Simulation summary

When monoclinic Nb2Pt2Ag5Pd3 (Cm, #8) is calculated with LDA (VWN) (remark: doubtful: it includes the strain energy of another functional's geometry), the energy relative to the composition-weighted average of NbPtPd4 and NbPtAg4 in their Cmmm forms is -30.05 meV/atom.